First-principles data

r2SCAN+U+rVV10 gives monoclinic Tl3InV2Cl9 in C2/m a magnitude of the V quadrupole coupling constant of 4.48 MHz and a highest-frequency V NQR line of 0.956 MHz. r2SCAN gives cubic Co7Ga in Fm-3m a Ga local moment of -0.05 Bohr magnetons.